Compound & Case & Method & Remark & Segregation energy at the most stable site, relative to a substitutional site in bulk Cu (negative = favorable segregation) [eV] \\
\hline
Co at the Σ5 (310)[001] symmetric tilt grain boundary in fcc Cu & one solute atom per 0.81 nm² & DFT (r2SCAN) & this method missed its lab check & -0.10 \\